{"formula": "SnTaS4", "sg": "C2/m, No. 12", "case": "nanosheet, 2-layer slab", "xc": "DFT (LDA)", "density of states within about 0.2 eV of the Fermi level [states/eV per atom]": 0.415}
{"formula": "Al2Te5", "sg": "C2/m, No. 12", "xc": "DFT (LDA)", "calculated smallest direct gap [eV]": 1.268}
{"formula": "ordered LiBa0.5Sr0.5Sb", "sg": "P-3m1, No. 164", "case": "neutral Sr(Ba) defect, supercell of 24 atoms", "xc": "HISS+SOC", "calculated widest gap near the Fermi level [eV]": 1.252, "calculated gap between filled and empty levels [eV]": 1.252}
{"formula": "Mg2EuSb2", "sg": "P-3m1, No. 164", "case": "neutral Va(Mg) defect, supercell of 30 atoms", "xc": "DFT-PBEsol", "mean outward shift of the defect site's first shell of neighbours [Å]": 0.043, "largest shift of a host atom [Å]": 0.176}
{"formula": "half-Heusler PdMgSb", "case": "Sn(Sb) defect, dopant: Sn, 12.5%", "xc": "DFT (r2SCAN)", "lattice constant a [Å]": 6.295, "mean distance from the doped site to its 4 nearest neighbours [Å]": 2.731, "change in volume per atom [%]": 0.001}
{"formula": "SnSrS2 (100)", "sg": "P2_1/m, No. 11", "case": "slab thickness = 4.2 Å", "xc": "SCAN+rVV10", "remark": "doubtful: it includes the strain energy of another functional's geometry", "surface energy [J/m2]": 0.6}
{"formula": "ordered V2Ge0.5Si0.5N (11-20)", "sg": "P-6m2, No. 187", "case": "slab thickness = 7.3 Å", "xc": "vdW-DF3-opt2", "remark": "doubtful: it includes the strain energy of another functional's geometry", "surface energy [J/m2]": 2.2}
{"formula": "SnBi12O20", "sg": "I23, No. 197", "case": "Se(O) defect (3-fold site), substituted fraction x = 1/20", "xc": "hybrid DFT (HSE06)", "substitution energy [eV]": 2.0}
{"formula": "InCd2NaS4 (100)", "sg": "I-42m, No. 121", "case": "slab thickness = 15.1 Å", "xc": "HISS", "ionization potential [eV]": 6.9}
{"formula": "Sr2GeN2", "sg": "Cmce", "case": "(110) surface, 7.3 Å film", "xc": "rev-vdW-DF2", "remark": "doubtful: it includes the strain energy of another functional's geometry", "surface energy [J/m2]": 0.9}
{"formula": "PtMn3Nb2", "sg": "R-3m, No. 166", "case": "neutral Mn(Pt) defect, supercell of 24 atoms", "xc": "DFT-PBEsol", "mean outward shift of the defect site's first shell of neighbours [Å]": -0.042, "largest shift of a host atom [Å]": 0.057}
{"formula": "AlCuNiIr", "case": "(110) slab, thickness of about 8 Å, with substitution of the outermost Al by Pt", "xc": "hybrid DFT (HSE06)", "work function [eV]": 5.2}
{"formula": "IrTaSi (001)", "sg": "Pnma, No. 62", "case": "slab thickness = 14.5 Å", "xc": "DFT (r2SCAN)", "density of states within about 0.2 eV of the Fermi level [states/eV per atom]": 0.562}
{"formula": "Nb2ZrC2 (100)", "sg": "Immm, No. 71", "case": "slab thickness = 4.8 Å", "xc": "DFT-PBEsol", "work function [eV]": 3.5}
{"formula": "ordered Hf0.5Zr0.5STe", "sg": "C2/m, No. 12", "case": "nanosheet, 3-layer slab", "xc": "r2SCAN+SOC", "work function [eV]": 5.0}
{"formula": "VNbCSn", "sg": "P-3m1, No. 164", "case": "neutral H(i) defect, supercell of 32 atoms", "xc": "DFT-PBEsol", "density of states within about 0.4 eV of the Fermi level [states/eV per atom]": 0.613}
{"formula": "ordered Hf0.6Ti0.4Se2", "sg": "P-3m1, No. 164", "case": "Cl(Se) defect (site 3 of 5), substituted fraction x = 1/30", "xc": "r2SCAN+D3(BJ)", "lattice constant a [Å]": 3.666, "lattice constant c [Å]": 30.67, "mean distance from the doped site to its 3 nearest neighbours [Å]": 2.667, "change in volume per atom [%]": -0.509}
{"formula": "BaHAt", "sg": "P4/nmm, No. 129", "xc": "r2SCAN+SOC", "calculated smallest direct gap [eV]": 2.590}
{"formula": "SnGa5Ba5", "sg": "P-6m2, No. 187", "case": "Pb(Ga) defect (3-fold site), substituted fraction x = 1/20", "xc": "DFT-PBEsol", "substitution energy [eV]": 0.1}
{"formula": "Fe3Ti2Sb2 (11-20)", "sg": "R3m, No. 160", "case": "slab thickness = 8.3 Å", "xc": "DFT-PBEsol", "work function [eV]": 4.2}
{"formula": "Cu5Co2 (100)", "sg": "Immm, No. 71", "case": "slab thickness = 3.7 Å", "xc": "DFT (LDA)", "remark": "doubtful", "spin polarisation near the Fermi level [%]": -72.45}
{"formula": "In4P3As", "sg": "I212121", "xc": "PET-OMAD-S+D3(BJ) (machine-learned potential)", "bulk modulus [GPa]": 66}
{"formula": "Y3ScIr4", "sg": "P4/mmm", "xc": "PET-OMat-S (machine-learned potential)", "shear modulus (Hill average) [GPa]": 49.28, "Young's modulus (Hill average) [GPa]": 131.9, "elastic constant C11 [GPa]": 186.4, "elastic constant C12 [GPa]": 101.1, "elastic constant C13 [GPa]": 113.7, "elastic constant C33 [GPa]": 196.3}
{"formula": "RhW2Ti3", "sg": "P4/mmm, No. 123", "xc": "DFT-PBEsol", "volume [Å³/atom]": 15}